At the SevenNet-0+D3(BJ) (machine-learned potential) level, the (110) surface of zinc-blende MgSe (F-43m) (6.3 Å film) shows a surface energy of 0.72 J/m².

According to rev-vdW-DF2, CdI2-type NiTe2 has a lattice constant a of 3.864 Å and a lattice constant c of 5.257 Å. When NiTe2 (P-3m1) is measured, a = 3.869, c = 5.308 Å (melonite, cadmium iodide type).